| compound | case | theory | remark | result |
|---|---|---|---|---|
| C2H5(ads) → C2H4(ads) + H(ads) on CoAl(110) with mixed Al/Co termination | - | r2SCAN+rVV10//rev-vdW-DF2 | not checked against measurements; the slab's lower magnetic state isn't used | reaction energy E_rxn, non-interacting separate adsorbates -0.82 eV |
| Si3N4 (amorphous, 4.3 F and 4.3 NH per nm² of surface) | reaction SiMe3(NMe2) → SiMe3* + NMe2* (opening one of the surface's Si-N bonds; SiMe3(NMe2) = (dimethylamino)trimethylsilane), surface cell area 1.16 nm² | rev-vdW-DF2//r2SCAN+rVV10 | not checked against measurements; its edge-sharing tetrahedra may be unusually reactive; one patch of a glass that a learned potential made; the slab has a lower form | ΔE, separated reactants → adsorbed products -0.70 eV |
| reaction CoCp(CO)2* + O* → Co(cyclo[CCHCHCHCH])(CO)2* + OH* on Co(0001) | - | optB88-vdW//rev-vdW-DF2 | this method puts whole depositions too far uphill | reaction energy E_rxn, non-interacting separate adsorbates 0.30 eV |
| elementary step SiH2Br2* → SiHBr2* + H* on Si-terminated MoSi2(10-11) (hexagonal phase) | - | RPBE//rev-vdW-DF2 | not checked against measurements; the surface itself rearranges | reaction energy E_rxn, non-interacting separate adsorbates -0.45 eV |